Calculated properties

| Formula | Symmetry | System | Functional | Remark | Defect formation enthalpy with the Fermi energy at midgap [eV] |
|---|---|---|---|---|---|
| tetragonal yttrium orthoniobate | I4_1/a, no. 88 | O_i defect, in the growth that favours it most | r2SCAN with HSE06 band edges | - | 2.29 |
| Y6WO12 | R-3, no. 148 | Y_i defect, in the growth that favours it most | r2SCAN with HSE06 band edges | further charges may be stable | 1.61 |